formula	symmetry	case	functional	remark	result
Pca2_1 HfO2 (001) slab in vacuum (12 cation layers)	-	polar axis: c, cell area: 26 Å², adsorbed H2O: 2 per face, H⁺ moved from positive to negative face: 1	r²SCAN+rVV10	not checked against measurements; sensitive to the arrangement of H; the k-mesh can miss a band edge	ionisation energy (polarization's positive face) 6.03 eV; ionisation energy (polarization's negative face) 4.72 eV; electron affinity (polarization's positive face) 1.95 eV; electron affinity (polarization's negative face) 0.64 eV; calculated band gap (counting any surface states) 4.1 eV
bare tungsten(110)	-	reaction AlMe2(OiPr) → AlC4H10O* + CH3* (AlMe2(OiPr) = isopropoxodimethylaluminium) at a full inhibitor layer of aniline (bound by aniline → C6H6N* + ½ H2; 2.0 per nm²), less one molecule per cell,, lateral cell area: 1.48 nm²	rev-vdW-DF2//r²SCAN+rVV10	not checked against measurements	reaction energy (from the separated reactants to the adsorbed products) -2.77 eV
cyclo[CCCHCHCH] adsorbed on Al-terminated RuAl(100) precovered with 5.6 Cl per nm²	-	simulation cell of 1.07 nm² in the surface plane	optB88-vdW//rev-vdW-DF2	the same calculation in rev-vdW-DF2 missed its lab check on clean surfaces; the layer rearranges into a higher form than its reference, and a lower one may exist; the search may have missed a lower arrangement of the layer	formation energy (against CH4(g) and H2(g)) 5.87 eV; change in adsorption energy from the clean surface (positive if weaker) 0.46 eV
Si(111):H with one H on every atop site	-	band of the N-C stretch of CH2 bonded to C and N (mixed with the N-C stretch of CH3 bonded to N; skeletal bend at Hf bonded to three N and Si; 3 modes per cell) at the reacting site after the step Si-H* + Hf(NEtMe)4 → Si-Hf(NEtMe)3* + HNEtMe, lateral cell size 1.2 nm²	DFT (PBEsol)	the product may have lower forms	harmonic wavenumber (intensity-weighted mean) 1166 cm-1
O-site F in amorphous Ga-Zn mixed oxide ([Ga]:[Zn] = 2:1)	-	originally four-coordinate O site, 1.93 Å to Zn, 1.93 Å to Ga, 1.95 Å to Ga, 2.08 Å to Zn	hybrid DFT (HSE06)	a learned potential made the glass; not checked against measurements; one site in one model; may include the glass's own relaxation	transition level below conduction band (+1/-1) -0.15 eV
bare Ru(0001)	-	reaction Ru(EtCp)(dmpd) → C14H19Ru* + H* (by C-H scission; Ru(EtCp)(dmpd) = (2,4-dimethylpentadienyl)(ethylcyclopentadienyl)ruthenium) at a full inhibitor layer of acetylacetone (enol) (bound by Hacac → C5H7O2* + ½ H2; 2.5 per nm²), less one molecule per cell,, 1.57 nm² cell, gas at 10 Pa	transition-state theory on optB88-vdW//r²SCAN+rVV10	not checked against measurements; assumes that the H is carried off; with estimated vibrations	log10 of the net rate per site in s⁻¹, ignoring competing reactions (150 °C) 4.2; log10 of the net rate per site in s⁻¹, ignoring competing reactions (250 °C) 3.9; log10 of the net rate per site in s⁻¹, ignoring competing reactions (350 °C) 3.3
Mo	Im-3m, no. 229	substitutional Sc (ScMo)	DFT (r2SCAN)	-	relaxation volume (216-site supercell) 3.0 Å³; distance from the defect atom to the nearest Mo atom 2.78 Å; Bader charge of the Sc defect atom 1.36 e
clean AlN(11-20) surface	-	reaction AlCH3(g) → AlCH3* (adsorption of a growth species), periodic cell with a 1.07 nm² cross section	HSE06-D3(BJ)//r²SCAN+rVV10	its k-points omit Γ, so the gap may be too wide	calculated gap of the thin slab with its surface states (before adsorption) 4.74 eV; highest occupied level of the slab (before adsorption, relative to vacuum) -6.54 eV; lowest unoccupied level of the slab (before adsorption, relative to vacuum) -1.80 eV; calculated gap of the thin slab with its surface states (with the molecule adsorbed) 3.33 eV; highest occupied level of the slab (with the molecule adsorbed, relative to vacuum) -5.28 eV; lowest unoccupied level of the slab (with the molecule adsorbed, relative to vacuum) -1.94 eV
InGaZnO4 in the amorphous state	-	O atom (neighbours Ga at 1.82 Å (which has 4 O), In at 2.10 Å (4 O), In at 2.11 Å (6 O)), pristine structure from quench run 7, 1 eV line broadening, absolute energy scale set by the measured peak of ZnO	r²SCAN with a full core hole	such values missed their lab check; a learned potential made the glass	onset of the O K-edge absorption (where the cross-section reaches 0.25 Mb) 532.06 eV; centroid of the O K-edge absorption (over 528 to 548 eV) 538.36 eV; peak energy of the O K-edge absorption (1st of 3 peaks) 533.7 eV; peak energy of the O K-edge absorption (2nd of 3 peaks) 536.4 eV; peak energy of the O K-edge absorption (3rd of 3 peaks) 545.7 eV
isolated neutral P–La atom pair	-	minimum-energy electronic state among those found	scalar-relativistic r²SCAN	-	highest occupied orbital energy (0.25 Å apart) -3.71 eV; highest occupied orbital energy (0.3 Å apart) -3.33 eV; highest occupied orbital energy (0.35 Å apart) -3.60 eV; highest occupied orbital energy (0.4 Å apart) -3.75 eV; highest occupied orbital energy (0.45 Å apart) -3.73 eV; highest occupied orbital energy (0.5 Å apart) -4.26 eV
β-Si3N4(0001) with 6.0 NH2 and 6.0 NH per nm²	-	reaction N-ZrCl3* + NH3 → N-ZrCl2(NH2)* + HCl (co-reactant's ligand exchange; following N-H* + ZrCl4 → N-ZrCl3* + HCl; the grafted Zr is bonded to one N and three NH2 of the surface), 1.50 nm² cell	RPBE//r²SCAN+rVV10	not checked against measurements	adsorption energy before reaction (negative if bound) -0.20 eV; reaction energy (from the separated reactants to the separated products) 1.27 eV; reaction energy (from the separated reactants to the separated products, at the best site found) 1.21 eV; reaction energy (from the separated reactants to the adsorbed products, before desorption) 1.06 eV; desorption energy of the gaseous product 0.20 eV
zinc-blende ZnS	-	P interstitial migration, path: the lowest for long-range travel, charge -1	DFT (r2SCAN)	a rival form or path lies close; not checked against measurements	migration barrier at a hydrostatic volume change of -1.5% 0.825 eV; migration barrier at a hydrostatic volume change of +1.5% 0.818 eV; migration barrier at -2% biaxial strain in the (001) plane in the most favourable orientation 0.769 eV; migration barrier at +2% biaxial strain in the (001) plane in the most favourable orientation 0.740 eV; migration barrier at -1% strain under uniaxial stress along [110] in the most favourable orientation 0.813 eV; migration barrier at +1% strain under uniaxial stress along [110] in the most favourable orientation 0.857 eV
OH-terminated α-Al2O3(0001) with 15.3 bridging OH nm⁻²	-	band of the Hf-O stretch of O bonded to C and Hf (mixed with the motion of the slab's own bonds; one mode per cell) at the reacting site after the step O-H* + Hf(OMe)4 → O-Hf(OMe)3* + MeOH, lateral cell size 1.4 nm²	r²SCAN+rVV10	the product may have lower forms	mean length of the stretching bonds 2.013 Å; Cartesian force constant between the bond's two atoms (along the bond) 13.1 eV/Å²
Σ3 [1-10]((331)/(5 5 11)) asymmetric tilt GB of fcc Cu	-	-	DFT (r2SCAN)	not checked against measurements	work of separation 3.30 J/m²
insertion channel of the gas-phase SiH2 + WO2Cl2 reaction leading to WO2(SiH2Cl)Cl	-	-	collision theory for hard spheres 5 Å across	not checked against measurements; no saddle was found, and the real rate may be far lower; may be far slower at low pressure	log10 of an upper bound on the rate constant in cm³ molecule⁻¹ s⁻¹ (100 °C, high-pressure limit) -9.4; log10 of an upper bound on the rate constant in cm³ molecule⁻¹ s⁻¹ (200 °C, high-pressure limit) -9.3; log10 of an upper bound on the rate constant in cm³ molecule⁻¹ s⁻¹ (300 °C, high-pressure limit) -9.3; log10 of an upper bound on the rate constant in cm³ molecule⁻¹ s⁻¹ (400 °C, high-pressure limit) -9.2
gas-phase dissociation GaCl(NEt2) → Ga(NEt2) + Cl	-	-	PBE0-D3(BJ)//ωB97X-D3(BJ)	not checked against measurements	bond dissociation energy at 0 K 2.55 eV